Calculated properties

When a two-atom system of uncharged V and Tl in free space (lowest-energy electronic solution found, classical scattering integral over the repulsive part of the pair potential, V impact on Tl at rest, energy as E$_{lab}$) is calculated with scalar-relativistic r2SCAN (remark: not checked against measurements), the elastic stopping cross section at 125 eV is 192 eV Å², the elastic stopping cross section at 375 eV is 353 eV Å², the elastic stopping cross section at 1249 eV is 646 eV Å² and the elastic stopping cross section at 3748 eV is 1050 eV Å².
We ran scalar-relativistic r2SCAN on a two-atom system of uncharged Cu and Tc in free space (lowest-energy electronic solution found, classical scattering integral over the repulsive part of the pair potential, Tc impact on Cu at rest, energy as E$_{lab}$) (remark: not checked against measurements) and found that its elastic stopping cross section at 254 eV is 472 eV Å², its elastic stopping cross section at 762 eV is 896 eV Å², its elastic stopping cross section at 2541 eV is 1680 eV Å² and its elastic stopping cross section at 7622 eV is 2750 eV Å².
When a two-atom system of uncharged K and Pt in free space (lowest-energy electronic solution found, classical scattering integral over the repulsive part of the pair potential, K impact on Pt at rest, energy as E$_{lab}$) is calculated with scalar-relativistic r2SCAN (remark: not checked against measurements), the elastic stopping cross section at 120 eV is 141 eV Å², the elastic stopping cross section at 360 eV is 269 eV Å², the elastic stopping cross section at 1200 eV is 501 eV Å² and the elastic stopping cross section at 3601 eV is 784 eV Å².
We ran scalar-relativistic r2SCAN on a two-atom system of uncharged Zr and Sn in free space (lowest-energy electronic solution found, classical scattering integral over the repulsive part of the pair potential, Sn impact on Zr at rest, energy as E$_{lab}$) (remark: not checked against measurements) and found that its elastic stopping cross section at 230 eV is 607 eV Å², its elastic stopping cross section at 690 eV is 1130 eV Å², its elastic stopping cross section at 2301 eV is 2100 eV Å² and its elastic stopping cross section at 6904 eV is 3370 eV Å².
When a two-atom system of uncharged Zr and Bi in free space (lowest-energy electronic solution found, classical scattering integral over the repulsive part of the pair potential, Zr impact on Bi at rest, energy as E$_{lab}$) is calculated with scalar-relativistic r2SCAN (remark: not checked against measurements), the elastic stopping cross section at 144 eV is 360 eV Å², the elastic stopping cross section at 431 eV is 680 eV Å², the elastic stopping cross section at 1437 eV is 1280 eV Å² and the elastic stopping cross section at 4310 eV is 2110 eV Å².
We ran scalar-relativistic r2SCAN on a two-atom system of uncharged Ti and Ru in free space (lowest-energy electronic solution found, classical scattering integral over the repulsive part of the pair potential, Ti impact on Ru at rest, energy as E$_{lab}$) (remark: not checked against measurements) and found that its elastic stopping cross section at 147 eV is 228 eV Å², its elastic stopping cross section at 442 eV is 451 eV Å², its elastic stopping cross section at 1474 eV is 861 eV Å² and its elastic stopping cross section at 4421 eV is 1320 eV Å².
We ran scalar-relativistic r2SCAN on a two-atom system of uncharged Be and Mo in free space (lowest-energy electronic solution found, classical scattering integral over the repulsive part of the pair potential, Mo impact on Be at rest, energy as E$_{lab}$) (remark: not checked against measurements) and found that its elastic stopping cross section at 1165 eV is 404 eV Å², its elastic stopping cross section at 3494 eV is 658 eV Å², its elastic stopping cross section at 11647 eV is 972 eV Å² and its elastic stopping cross section at 34940 eV is 1190 eV Å².
When a two-atom system of uncharged Cl and Ba in free space (lowest-energy electronic solution found, classical scattering integral over the repulsive part of the pair potential, Ba impact on Cl at rest, energy as E$_{lab}$) is calculated with scalar-relativistic r2SCAN (remark: not checked against measurements), the elastic stopping cross section at 487 eV is 780 eV Å², the elastic stopping cross section at 1462 eV is 1380 eV Å², the elastic stopping cross section at 4874 eV is 2240 eV Å² and the elastic stopping cross section at 14621 eV is 3240 eV Å².
When an isolated pair of neutral S and Ti atoms (lowest electronic state found, classical scattering by the repulsive part of the potential, S striking Ti at rest, by laboratory energy) is calculated with scalar-relativistic r2SCAN (remark: not checked against measurements), the elastic stopping cross section at 167 eV is 256 eV Å², the elastic stopping cross section at 501 eV is 459 eV Å², the elastic stopping cross section at 1670 eV is 710 eV Å² and the elastic stopping cross section at 5009 eV is 941 eV Å².
We ran scalar-relativistic r2SCAN on a two-atom system of uncharged Sb and Re in free space (lowest-energy electronic solution found, classical scattering integral over the repulsive part of the pair potential, Re impact on Sb at rest, energy as E$_{lab}$) (remark: not checked against measurements) and found that its elastic stopping cross section at 253 eV is 687 eV Å², its elastic stopping cross section at 759 eV is 1330 eV Å², its elastic stopping cross section at 2529 eV is 2550 eV Å² and its elastic stopping cross section at 7588 eV is 4320 eV Å².
When a two-atom system of uncharged Sr and Re in free space (lowest-energy electronic solution found, classical scattering integral over the repulsive part of the pair potential, Re impact on Sr at rest, energy as E$_{lab}$) is calculated with scalar-relativistic r2SCAN (remark: not checked against measurements), the elastic stopping cross section at 313 eV is 675 eV Å², the elastic stopping cross section at 938 eV is 1330 eV Å², the elastic stopping cross section at 3125 eV is 2540 eV Å² and the elastic stopping cross section at 9375 eV is 4210 eV Å².
We ran scalar-relativistic r2SCAN on a two-atom system of uncharged Sr and Ba in free space (lowest-energy electronic solution found, classical scattering integral over the repulsive part of the pair potential, Ba impact on Sr at rest, energy as E$_{lab}$) (remark: not checked against measurements) and found that its elastic stopping cross section at 257 eV is 741 eV Å², its elastic stopping cross section at 770 eV is 1330 eV Å², its elastic stopping cross section at 2567 eV is 2330 eV Å² and its elastic stopping cross section at 7702 eV is 3710 eV Å².